{"compound": "gas-phase reaction CoCp2 → CoCp + Cp", "method": "a collision-limit estimate on ωB97M(2)//PBE0-D3(BJ)", "remark": "not checked against measurements; far from the other functionals; a ground state's spin is unsure", "log10 of an upper bound on the high-pressure rate constant in s⁻¹ (200 °C)": -30.2, "log10 of an upper bound on the high-pressure rate constant in s⁻¹ (300 °C)": -21.5, "log10 of an upper bound on the high-pressure rate constant in s⁻¹ (400 °C)": -15.3}
{"compound": "*CH₃F → *CH₃ + *F over Ir(111)", "method": "rev-vdW-DF2", "remark": "not checked against measurements", "reaction energy (each species adsorbed separately) [eV]": -0.39}
{"compound": "GeSi₃", "space_group": "P4̄m2, No. 115", "system": "Be substitutional on Ge, atomically ordered alloy", "method": "r2SCAN", "remark": "may be far off, from a poor partition", "Bader charge of the Be atom (defect charge -2) [e]": 1.48}
{"compound": "α-alumina", "system": "S substitutional on O, net spin moment: 1 μB for charge +3, 0 μB for charge +2, metastable defect configuration for charge +3", "method": "HISS", "remark": "one charge is never the lowest (negative U); such barriers missed their lab check, and real ones can be far lower", "classical capture barrier from the configuration-coordinate curves (hole capture at charge +2) [eV]": 0.08, "Marcus capture barrier (hole capture at charge +2) [eV]": 0.11}
{"compound": "monoclinic (P21/c) ZrO2 with Ge on 3.12% of the cation sites and Ti on 3.12% of the cation sites", "system": "stress-free, one quasi-random Zr30GeTiO64 cell", "method": "r²SCAN+rVV10", "monoclinic angle [degrees]": 99.0, "volume per cation site [Å³]": 34.84}
{"compound": "HCl adsorbed on fluorinated bixbyite In₂O₃(111) with 10.1 F per nm²", "system": "molecular adsorption, coverage 0.56 nm⁻²", "method": "HSE06-D3//r²SCAN+rVV10", "remark": "not checked against measurements; one of several forms of this termination; at best metastable, as a reacted form is lower in r2SCAN+rVV10", "adsorption energy (negative if bound) [eV]": -0.41}
{"compound": "NH on P's site in free-standing monolayer phosphorene", "method": "r²SCAN+rVV10", "most stable charge with Fermi level in mid gap [e]": 0.00}
{"compound": "anion dissociation (ZrF₄(AsH₃)⁻ → ZrF₃(AsH₃) + F⁻, gas phase)", "method": "ωB97M-V//ωB97X-D3(BJ)", "remark": "not checked against measurements", "dissociation energy at 0 K [eV]": 3.74}
{"compound": "wurtzite gallium nitride", "space_group": "P6₃mc, No. 186", "system": "complex formed by a Si substitutional on Ga and a missing N atom, net spin moment: 1 μB for charge +3, 0 μB for charge +2, metastable defect configuration for charge +3", "method": "HISS", "remark": "one charge is never the lowest (negative U); the pair isn't bound at some charges; this method missed its lab check", "transition level above valence band (+3/+2) [eV]": 0.56, "transition level below conduction band (+3/+2) [eV]": 3.50}
{"compound": "dissociation of an isolated NbO(NH₂)₃ molecule into Nb(NH₂)₃ and O⁻ upon capture of a free electron", "method": "PBE0-D3(BJ)//ωB97X-D3(BJ)", "remark": "not checked against measurements; a structure keeps a stray imaginary mode", "thermochemical threshold energy at 0 K [eV]": 6.35}
{"compound": "splitting of chemisorbed CH₃C(CH₃)N into adsorbed CH₃C(CH₂)N and a hydrogen adatom on Al-terminated Al₃Ta(110)", "method": "r²SCAN+rVV10//rev-vdW-DF2", "remark": "not checked against measurements", "reaction energy (each species adsorbed separately) [eV]": 0.69}
{"compound": "GaN (P63mc) with Si on 2.78% of the Ga sites (1.2×10²¹ cm⁻³)", "system": "periodic array of neutral dopants, at the undoped r2SCAN lattice, no spin-orbit coupling", "method": "LAK on r²SCAN geometries", "remark": "not checked against measurements", "band velocity relative to the undoped band's (corrected for the array's band folding, at the Fermi surface)": 0.99, "spectral weight kept by the unfolded band (at the Fermi surface) [%]": 98, "share of the band on Si (at the Fermi surface) [%]": 0.8, "share of the band on the replaced atom before doping (at the Fermi surface) [%]": 1.0}